Computed values

Within DFT-r2SCAN, Sr₂Mg₁₂Pt₇ in P6̄, no. 174 is found to have a magnetic moment of 0.00 Bohr magnetons per atom.
SrMgCo(PO₄)₂ in P1̄, no. 2 was studied in r2SCAN+U, where its mass per unit volume equals 3.91 g/cm3 and its energy relative to the most stable decomposition products equals 9 meV/atom.
Ti₃GaC₂ in P6₃/mmc, no. 194 was studied in DFT-PBEsol, where its atomic volume equals 12.2 Å^3/atom.
Within the study of adsorption in HSE06+D4 (starting from r2SCAN's structures), the (010) surface of Cu2HgSiTeS3 in Cm (remark: at this coverage) is found to have a hydrogen adsorption energy E_ads at the HSE06-D4 level of 0.27 eV.
Within DFT-HSE06, LaSbS3 in Pnma is found to have a computed direct gap Eg^dir of 1.70 eV and a computed band gap with SOC of 1.55 eV.
Nd₅Te₇ in C2/m, no. 12 was studied in DFT-r2SCAN, where its elongation of the equilibrium morphology equals 1.03, its flatness of the Wulff construction equals 1.092, its fractional area of the dominant set of symmetry-equivalent faces on the Wulff polyhedron equals 56 %, its average surface energy of the equilibrium crystal shape equals 0.42 J/m2, its formation energy of a 5 nm nanoparticle equals -1.583 eV atom⁻¹ and its sphericity of the Wulff shape equals 0.86.
Within DFT-r2SCAN, a neutral O vacancy in Ac5Rh2O12 in C2/m (O-rich) is found to have an energy of formation of 2.55 eV.
BiGeTe₃ in P3̄1m, no. 162 was studied in the study of doping limits (r2SCAN+rVV10, against HSE06's band edges), where its p-type doping limit relative to the valence band maximum equals -0.33 eV.
A single phosphorus impurity atom in WC-type TaN was studied in DFT-r2SCAN, where its solution enthalpy ΔH_sol of phosphorus equals 1.00 eV, its enthalpy of dissolution per P atom at saturation equals 2.62 eV and its misfit volume of P equals 10.3 Å^3.
Within r2SCAN+rVV10, Cu₂CdSiS₄(010) surface in Pmn2₁, no. 31 is found to have an electron affinity (semilocal DFT) of 3.68 eV and a VBM depth below vacuum (semi-local functional) of 5.24 eV.
DyMn₂Si₂(103) surface in I4/mmm, no. 139 was studied in DFT-r2SCAN, where its work function Φ equals 3.81 eV.
corundum-type Ti₂O₃(112̄0) surface in R3̄c, no. 167 was studied in DFT-r2SCAN, where its work function Φ equals 3.74 eV. Experiment gives Ti2O3 (R-3c) a work function of 3.9 eV (single crystal, (10-12) face, UHV cleaved).
Within r2SCAN+rVV10, AgBiTe₂ in R3̄m, no. 166 is found to have a magnetic moment of 0.00 Bohr magnetons per atom.
Br in an interstitial position in CoAl₃ in C2/m, no. 12 was studied in DFT-r2SCAN, where its ΔV_rel(Br_i) equals 14.1 Å^3 and its change in total magnetization of the cell upon insertion of one Br atom equals 0.00 μ_B.
Within DFT-r2SCAN, Pd₂₁Ge₈ in I4₁/a, no. 88 is found to have a mean energy for a set of vacant lattice sites of 0.83 eV.
In₂W₃O₁₂ in Pbcn, no. 60 was studied in DFT-HSE06, where its computed direct gap Eg^dir equals 6.18 eV.